First-principles data

HSE06 gives TiTa2Si2C5 (P3m1) an atomic volume of 12.3 Å³ per atom. r2SCAN+SOC gives Zr2SnN (P63/mmc) an atomic volume of 17.3 Å³ per atom. GGA-PBEsol predicts that CaIrGe3 (I4mm) has an atomic volume of 19.2 Å³ per atom. GGA-PBEsol gives B2PAs (I-42d) (-1.5% uniaxial strain along [110]) an atomic volume of 12.4 Å³ per atom. GGA-PBEsol predicts that BeCd3Te3S (Cm) has an atomic volume of 28.1 Å³ per atom. GGA-PBEsol predicts that SnGeC6 (P3m1) has an atomic volume of 9.6 Å³ per atom. r²SCAN gives SrMgMnPt2 (I-4m2) (remark: not the ground state) an atomic volume of 21.0 Å³ per atom. r²SCAN gives ordered Cd0.5Zn0.5Se0.5Te0.5 (P3m1) an atomic volume of 28.7 Å³ per atom. HSE06 predicts that NbVMo4 (Cmmm) has an atomic volume of 15.3 Å³ per atom. r2SCAN+D3(BJ)-ATM gives V4InZnC2 (P-6m2) an atomic volume of 12.4 Å³ per atom. rVV10 predicts that In5GaSe3S3 (P3m1) has an atomic volume of 28.1 Å³ per atom. SCAN predicts that GaAlN2 (R3m) (+1% biaxial strain in the (0001) plane) has an atomic volume of 11.0 Å³ per atom.